{"compound": "monoclinic zirconia", "system": "Sc(Zr)–Sc(Zr) complex, defect charge -1, electron spin 1/2, point symmetry ~C1", "method": "PBEsol on HSE06 geometries", "remark": "this charge is never the stable one", "net spin on all the O atoms [electrons]": 1.05, "net spin on all the Sc atoms [electrons]": -0.02, "net spin on all the Zr atoms [electrons]": -0.03}
{"compound": "rutile TiO2", "space_group": "P42/mnm", "system": "Pd on Ti's site, charge -1, spin 1/2, about D2h symmetry", "method": "r2SCAN on HSE06 geometries", "net spin on all the O atoms [electrons]": 0.19, "net spin on all the Pd atoms [electrons]": 0.58, "net spin on all the Ti atoms [electrons]": 0.23}